We ran r2SCAN+rVV10 on Sr₂TiGeO₆ in P4/mmm and found that its formation energy is -3.0 eV per atom.